Computed values

electron-induced cleavage of a free AlF3(C2H4) molecule into neutral AlF3, the C2H4⁺ fragment ion and 2 outgoing electrons by ωB97M-V//ωB97X-D3(BJ) (remark: not checked against measurements) -> thermodynamic threshold (T = 0 K) 10.95 eV
the gas-phase dissociative ionization e⁻ + GeCl(OH) → GeCl⁺ + OH + 2 e⁻ by CCSD(T)//ωB97X-D3(BJ) (remark: not checked against measurements) -> thermodynamic threshold (T = 0 K) 11.86 eV
OH⁻ + MoF fragmentation channel in DEA to gaseous MoF(OH) by PBE0-D3(BJ)//ωB97X-D3(BJ) (remark: not checked against measurements) -> thermodynamic threshold (T = 0 K) 2.49 eV
formation of F⁻ and neutral TiF3(py) by DEA to TiF4(py) in the gas phase, py: pyridine by B2GP-PLYP-D3(BJ)//ωB97X-D3(BJ) (remark: not checked against measurements) -> thermodynamic threshold (T = 0 K) 1.99 eV
the gas-phase dissociative ionization e⁻ + SiH2(SMe) → SiH(SMe) + H⁺ + 2 e⁻ by B2GP-PLYP-D3(BJ)//ωB97X-D3(BJ) (remark: not checked against measurements) -> thermodynamic threshold (T = 0 K) 15.80 eV
the gas-phase dissociative electron attachment e⁻ + PtCl2(CO) → PtCl2⁻ + CO by B2GP-PLYP-D3(BJ)//ωB97X-D3(BJ) (remark: not checked against measurements) -> thermodynamic threshold (T = 0 K) -1.76 eV
ion-pair production in the gas phase (e + InH(NH2) → In(NH2)⁺ + H⁻ + e) by r²SCAN-D4//ωB97X-D3(BJ) (remark: not checked against measurements) -> thermodynamic threshold (T = 0 K) 8.36 eV
gas-phase dissociative electron attachment e⁻ + Me2C=CH2 → CH3C(CH2)2 + H⁻, parent molecule: isobutene by r²SCAN-D4//ωB97X-D3(BJ) (remark: not checked against measurements) -> thermodynamic threshold (T = 0 K) 2.82 eV
the gas-phase dissociative electron attachment e⁻ + MoO2 → MoO⁻ + O by CCSD(T)//ωB97X-D3(BJ) (remark: not checked against measurements; some of this molecule's thresholds have a large triples correction; a ground state's spin is unsure) -> thermodynamic threshold (T = 0 K) 5.24 eV
SF3⁺ + Cl + 2e⁻ channel in electron ionization of gaseous SF3Cl by CCSD(T)//ωB97X-D3(BJ) (remark: not checked against measurements) -> thermodynamic threshold (T = 0 K) 10.59 eV
the gas-phase dissociative ionization e⁻ + (SiMe2OMe)2O → CH3Si(O)(CH3)OSi(CH3)2OCH3⁺ (rearranged) + CH3 + 2 e⁻, parent molecule: 1,3-dimethoxytetramethyldisiloxane by B2GP-PLYP-D3(BJ)//ωB97X-D3(BJ) (remark: not checked against measurements) -> thermodynamic threshold (T = 0 K) 8.70 eV
gas-phase dissociative electron attachment e⁻ + Al(allyl)3 → Al(allyl)2 + allyl⁻ by B2GP-PLYP-D3(BJ)//ωB97X-D3(BJ) (remark: not checked against measurements) -> thermodynamic threshold (T = 0 K) 2.28 eV